Calculations on an orthorhombic Au2Nb(001) slab [Cmcm, No. 63] (4.8 Å film) with SOGGA yield a theoretical band gap of 0.00 eV.
Calculations on the (100) surface of La4Ag3Sn [I4/mmm] (8.1 Å film) with DFT (PBEsol) yield a WF of 3.20 eV.
With DFT (r2SCAN), we obtain for the (11-20) surface of Ti4SbN2S [P-6m2] (6.4 Å film) a WF of 3.83 eV.
Calculations on LiMgCu12Al2 [Imm2] with DFT (PBEsol) yield an average volume per atom of 12.1 Å³ per atom.
With r²SCAN+SOC, we obtain for cubic Zn2ZrSc [Fm-3m, No. 225] an electronic density of states near the Fermi level (within about 0.2 eV) of 0.833 states/eV per atom and an average band velocity magnitude at EF of 2.691 10⁵ m/s.
Calculations on a neutral Si vacancy defect (VSi) in hexagonal Co5Si3 [P63/mcm, No. 193] (32-atom cell) with DFT (PBEsol) yield an average outward relaxation of the first-neighbor shell around the defect of -0.022 Å and a maximum host-atom displacement of 0.146 Å.
Calculations on a trigonal Ga2ZnPd2Y(11-20) slab [P-3m1, No. 164] (8.5 Å film) with DFT (r2SCAN) yield an average distance from each atom to its closest neighbor of 2.606 Å, a geometric slab thickness excluding atomic radii of 6.745 Å and a smallest interatomic separation of 2.460 Å.
With hybrid DFT (HSE06), we obtain for orthorhombic PdCs2S2 [Immm, No. 71] an enthalpy of formation of -1.02 eV per atom.
Calculations on a neutral Al vacancy (next to 4 Al and 10 Mo) in Mo4Al3 [I4/mmm] (35-atom cell) with hybrid DFT (HSE06) yield an electronic density of states near the Fermi level (within about 0.4 eV) of 0.329 states/eV per atom.
Calculations on a tetragonal Sn2Pb3SeTe4(110) slab [I4/mmm, No. 139] (9.5 Å film) with DFT (r2SCAN) yield a CBM depth below vacuum of 3.73 eV.
With MACE-MPA-0 (machine-learned potential), we obtain for a hexagonal Sn2Ga3PtY3(10-10) slab [P-62m, No. 189] (12.5 Å film) an E_surf of 0.84 J/m2.
With DFT (PBEsol), we obtain for a neutral Pt-on-Te antisite (PtTe) in orthorhombic SnPtTe [Pca21, No. 29] (24-atom cell) an electronic density of states near the Fermi level (within about 0.4 eV) of 0.206 states/eV per atom.